First-principles data

Within EAM (force field), ZrTiMoPd (F-43m, #216) is found to have a bulk modulus B0 of 161 GPa.
Nb3Mo5 (Im-3m, #229) was studied in PBEsol, where its bulk modulus B0 equals 247 GPa.
Sc2RuIr (P4/mmm, #123) was studied in SevenNet-0 (machine-learned potential), where its bulk modulus B0 equals 154 GPa.
Within PBEsol, Li2BeSnSe4 (I-4, #82) is found to have a bulk modulus B0 of 38 GPa.